First-principles data

Na2UF6 (P-3) / Hartree-Fock (remark: doubtful) / theoretical widest gap near the Fermi level 16.10 eV
Ir2RhCo3 (P3m1), (11-20) facet, film thickness 7.9 Å / PBEsol / mean distance to the nearest neighbour 2.427 Å / distance between the film's outermost nuclei 6.527 Å / shortest distance between two atoms 2.302 Å
Cs3K3Te2SSe3 (R3) / LDA (remark: doubtful) / hole mass (harmonic mean over directions) 1.737 m_e
CaPd4Ga6 (P-6m2), Ni_{Pd} (9-fold site), on 1 of 12 sublattice sites / r²SCAN / substitution energy 0.35 eV
YAgSnTe3 (P2_1/m), V_{Te}⁰ (next to 2 Sn and 3 Y), vs. pure elements, 24 atoms/cell / PET-OMAD-S (machine-learned potential) / formation energy 2.89 eV
Mg2FeO4 (Fddd), Fe_{Mg}⁰, vs. pure elements, 28 atoms/cell / r²SCAN (remark: doubtful) / formation energy 0.34 eV
Cu2CdSnS2Se2 (Fmm2), Ga_{Sn}, on 1 of 4 sublattice sites / rMS-RPBEl (remark: doubtful: it includes the strain energy of another functional's geometry) / substitution energy -0.55 eV
Zn2PSb3 (Cmc2_1) / PBEsol / volume 26.9 Å³/atom
zinc telluride (ZnTe) (P6_422) / r²SCAN / lattice constant a 4.297 Å / lattice constant c 9.723 Å
wurtzite zinc monosulfide, Te_{S}, 12.5% Te doping / HSE06 / lattice constant a 3.898 Å / lattice constant c 6.386 Å / mean distance from the doped site to its 4 nearest neighbours 2.563 Å / change in volume per atom 5.145 %
Sc4AsSbBi2 (P2/m) / SOGGA / density of states within about 0.4 eV of the Fermi level 0.265 states/eV per atom
Pt7Al (Fm-3m), Hg_{Al}, on 1 of 4 sublattice sites / PBEsol / substitution energy 2.38 eV
SrRuSn3 (I4mm), Pb_{Sn} (6-fold site), on 1 of 15 sublattice sites / r2SCAN+rVV10+SOC (remark: doubtful: it includes the strain energy of another functional's geometry) / substitution energy 0.41 eV
WCrO4 (Cmmm), (010) facet, film thickness 10.0 Å / PBEsol+DMFT (remark: not the ground state) / largest lasting moment of a d shell in the paramagnet 3.614 μB / largest instantaneous moment of a d shell 3.726 μB
CrPt5 (P4/mmm) / PET-OMat-S (machine-learned potential) / volume 14.9 Å³/atom
Ti3TaGa2N2 (P3m1) / HSE06 / density of states within about 0.4 eV of the Fermi level 0.339 states/eV per atom